Q: What does hybrid DFT (HSE06) give for a defect pair of antisite silicon on the hafnium sublattice and the oxygen vacancy (SiHf–VO) in zircon-type HfSiO$_{4}$ (charge +1, spin 1/2, about Cs symmetry, nucleus: O with 1 Si at 1.63 Å and 2 Hf at 2.09 to 2.31 Å, 3.27 Å from the atom with the most spin, mean of 2 alike) (remark: this charge is never the stable one; the sign means little, as η is near 1)?
A: The quadrupole coupling eQVzz/h of ¹⁷O is -2.93 MHz and the field-gradient asymmetry η is 0.92.

Q: What does PBEsol on HSE06 geometries give for a defect pair of tungsten replacing hafnium and the oxygen vacancy (WHf–VO) in monoclinic HfO$_{2}$ (charge +2, spin 1, on the O site with 3 Hf at a mean 2.08 Å, about C1 symmetry, nucleus: O with 1 W at 2.00 Å and 2 Hf at 2.12 to 2.14 Å, 2.0 Å from the atom with the most spin) (remark: the sign means little, as η is near 1)?
A: The quadrupole coupling eQVzz/h of ¹⁷O is 2.63 MHz.

Task: estimate the DD-PBE0 on HSE06 geometries result for a defect pair of nitrogen replacing oxygen and interstitial copper (N$_{O}$–Cu$_{i}$) in alpha-Al$_{2}$O$_{3}$ (charge +2, spin 1, about C1 symmetry, nucleus: O with 1 Cu at 1.93 Å and 4 Al at 1.93 to 2.09 Å, 1.93 Å from the atom with the most spin, mean of 2 alike) (remark: the sign means little, as η is near 1).
Answer: quadrupole coupling eQVzz/h of ¹⁷O -2.70 MHz

Q: What does r2SCAN on HSE06 geometries give for manganese replacing hafnium (MnHf) in ordered Hf$_{0.5}$Zr$_{0.5}$O$_{2}$ (Pc, no. 7) (polar orthorhombic phase, Hf and Zr in alternate (001) planes, charge 0, spin 3/2, about C1 symmetry, nucleus: O with 1 Mn at 1.85 Å and 2 Zr at 2.06 to 2.23 Å, 1.85 Å from the atom with the most spin)?
A: The quadrupole coupling eQVzz/h of ¹⁷O is -4.97 MHz and the net spin on the atom (in its Voronoi cell) is 0.023 electrons.

Task: estimate the r2SCAN on HSE06 geometries result for a defect pair of germanium replacing zirconium and an oxygen interstitial (Ge$_{Zr}$–O$_{i}$) in m-ZrO$_{2}$ (charge +1, spin 1/2, about C1 symmetry, nucleus: O with 1 Ge at 1.86 Å and 2 Zr at 2.08 to 2.19 Å, 3.33 Å from the atom with the most spin).
Answer: quadrupole coupling eQVzz/h of ¹⁷O -3.78 MHz and net spin on the atom (in its Voronoi cell) 0.057 electrons

Task: estimate the r2SCAN on HSE06 geometries result for a defect pair of hafnium replacing lanthanum and the lanthanum vacancy (HfLa–VLa) in hexagonal La$_{2}$O$_{3}$ (charge -1, spin 1/2, about C1 symmetry, nucleus: O with 1 O at 2.20 Å and 5 La at 2.50 to 2.86 Å, with the most spin) (remark: this charge is never the stable one; not fully relaxed).
Answer: quadrupole coupling eQVzz/h of ¹⁷O -7.58 MHz and net spin on the atom (in its Voronoi cell) 0.507 electrons